First-principles data

[DFT (PBEsol)] monoclinic RuPdSi2 (ruthenium palladium silicide) (No. 4), (0 0 1) facet, 14.2 Å film: surface formation energy = 2.04 J m-2
[DFT (PBEsol)] orthorhombic TiNiGe2 (titanium nickel germanide) (No. 31), (1 0 0) facet, 3.9 Å film: surface formation energy = 1.27 J m-2